Computed values

Calculations on the (11-20) surface of KLuO2 (space group P63/mmc) (6.7 Å film) with optPBE-vdW yield an ionisation energy of 3.34 eV.

With r2SCAN+SOC, we obtain for the (010) face of WYN3 (space group Ama2) (7.2 Å film) (remark: doubtful: it includes the strain energy of another functional's geometry) a surface energy of 1.09 J/m².

Calculations on the (10-10) surface of layered LiMoO2 (space group R-3m) (6.4 Å film) with r2SCAN yield a surface energy of 1.98 J/m².

With LDA, we obtain for the (100) face of CoCuLaP2 (space group I-4m2) (7.9 Å film) an electronic density of states near the Fermi level (within about 0.2 eV) of 0.685 states/eV per atom.

With WC, we obtain for the (010) face of Pb4MgSe5 (space group C2/m) (8.4 Å film) an ionisation energy of 4.81 eV.

With r2SCAN, we obtain for the (11-20) face of Hf4C2AsTe (space group P-6m2) (3.4 Å film) an average nearest-neighbor distance ⟨d_NN⟩ of 2.316 angstrom, a geometric slab thickness excluding atomic radii of 3.836 angstrom and a min. internuclear distance of 2.143 angstrom.

Calculations on the (010) face of Zn3Au2 (space group Fdd2) (13.2 Å film) with r2SCAN (remark: doubtful) yield an electronic density of states near the Fermi level (within about 0.2 eV) of 0.258 states/eV per atom.

With HSE06, we obtain for the (001) surface of La5P4S (space group I4/mmm) (14.9 Å film) a WF of 3.16 eV.

Calculations on TaW2Sn (space group Ama2) with vdW-DF-cx yield an electronic density of states near the Fermi level (within about 0.4 eV) of 0.442 states/eV per atom.

With SevenNet-0 (machine-learned potential), we obtain for the (100) face of Y5TeSe5 (space group C2/m) (12.2 Å film) a surface energy of 0.97 J/m².

With r2SCAN, we obtain for SnGaTi2Ge2 (space group P1) an electronic density of states near the Fermi level (within about 0.4 eV) of 0.366 states/eV per atom and a ΔH_mix relative to Ti2GaGe3 (Amm2) and Ti2GaSn3 (Amm2) of 42.85 meV/atom.

With HSE06, we obtain for Bi_As in chalcopyrite ZnGeAs2 (space group I-42d) (1 in 16) a theoretical max. energy gap near E_F of 0.830 eV and a theoretical energy separation between the highest filled and lowest empty states of 0.830 eV. As measured, undoped ZnGeAs2 (I-42d) has a band gap of 1.15 eV.

Calculations on CdHgS2 (space group P4/mmm) with PBEsol yield a volume of 20.1 Å^3/atom.

Calculations on InAu2Ba (space group R-3m) with MS1 yield an electronic density of states near the Fermi level (within about 0.4 eV) of 0.504 states/eV per atom.

Calculations on TiTa2HfO8 (space group Cm) with PBEsol+DMFT yield a highest long-lived on-site d-electron moment in the paramagnetic (PM) phase of 0.347 μB and a largest equal-time local magnetic moment of any d shell of 1.255 μB.

With HSEsol, we obtain for the (001) face of Sb4Se3Te3 (space group Immm) (10.8 Å film) a theoretical energy gap of 0.00 eV. Measurements on bulk Sb2Se1.5Te1.5 (alloy) find an optical gap of 0.09 eV (optical properties).